Simulation summary

DFT-LDA run on V₂WSi₆ [C222], -1% uniaxial deformation along [001] finished: D(E) averaged from about 0.2 eV below to about 0.2 eV above E_F = 0.435 states/eV per atom
EV93 run on ordered Hg₀.₆Zn₀.₄Te [Cm] finished: hole effective mass (harmonic mean over directions) = 0.085 mₑ
PBEsol+D4 run on ordered Mg₀.₈Zn₀.₂Se₀.₂Te₀.₈ [Cm], biaxially strained by +2.25% in the (001) plane finished: CBM effective mass = 0.15 mₑ
DFT-LDA run on Ga₃N₂As [I4̄m2] finished: D(E) averaged from about 0.2 eV below to about 0.2 eV above E_F = 0.093 states/eV per atom, Voigt–Reuss–Hill shear modulus = 61.44 GPa, E_VRH = 159.6 GPa, c11 = 219.3 GPa, c12 = 82.89 GPa, c13 = 104.3 GPa
HSE12s run on Pd5NiGe4 [Pm] finished: theoretical band gap = 0.00 eV
r²SCAN run on Ru3Cu4Co [Amm2] finished: volumetric mass density = 10.44 g/cm^3, average nearest-neighbor distance ⟨d_NN⟩ = 2.573 Å, cell length a = 4.214 Å, b lattice parameter = 5.183 Å, c = 8.976 Å, ⟨d_NN⟩ (Cu site, 12-fold coordination) = 2.587 Å
GGA-PBEsol run on ordered Sr₂.₅Ca₀.₅Al₂ [P4/mmm] finished: mean atomic volume = 32.7 Å³ per atom
r²SCAN run on K2NiF4-type rubidium tetrafluorozincate finished: CBM effective mass = 0.49 mₑ
PET-OMat-S (machine-learned potential) run on Ag₆Cu₂Zn [Fmmm] (remark: without LO-TO splitting) finished: highest Γ-point phonon frequency = 172 cm⁻¹
HSE run on Ba₂ZnSn [Imm2] finished: theoretical band gap = 0.00 eV
r²SCAN run on MnB2GeO6 [R-3], spins alternating (10-11) planes finished: net spin moment = 0.00 μ_B/atom
HSE run on Fe₂PtCoNi₄ [P4/mmm] finished: net spin moment = 1.49 μ_B/atom
r²SCAN run on Mo₂As₂P [Cm] finished: D(E) averaged from about 0.4 eV below to about 0.4 eV above E_F = 0.257 states/eV per atom, configurational energy relative to the ordered Imm2 structure containing 30% unlike pairs = -25.61 meV/atom
vdW-DF-cx run on Mg4CuGa [I422] finished: D(E) averaged from about 0.2 eV below to about 0.2 eV above E_F = 0.372 states/eV per atom
DFT-LDA run on InGa2TeSe2, sheet, +2% uniaxial strain in its plane, at right angles to a shortest lattice vector finished: theoretical band gap = 1.05 eV
GGA-PBEsol run on YIrAl₆ [P4/mmm] finished: formation energy from the elements = -0.47 eV atom⁻¹
HSE run on SrB₂PtO₆ [R3̄], under biaxial strain of -3.6% in the (0001) plane, other dimensions fixed (remark: doubtful: two programs disagree under PBEsol) finished: strain-induced change in total energy = 37.61 meV/atom
DFT-LDA run on TiMnTe₈ [P422] finished: net spin moment = 0.31 μ_B/atom
LAK run on Fe₄Ir₂GaSi [P4̄m2] finished: D(E) averaged from about 0.2 eV below to about 0.2 eV above E_F = 0.505 states/eV per atom, electron spin polarization in an energy window around E_F = -35.40 %, largest on-site spin moment = 3.064 Bohr magnetons
PET-OMat-S (machine-learned potential) run on La₆MoO₁₂ [R3̄] finished: B_0 = 120 GPa
r²SCAN run on Ca₃CoC₄ [C2/m] finished: B_0 = 74 GPa
TASK run on PAt₃ [R3̄], biaxially strained by -0.75% in the (0001) plane finished: hole effective mass (harmonic mean over directions) = 0.771 mₑ
r²SCAN run on Mo₄CuGeC₂ [P6̄m2] finished: B_0 = 217 GPa
HSE run on ordered K₀.₂₅Rb₀.₇₅LiTe [Amm2] finished: theoretical band gap = 3.11 eV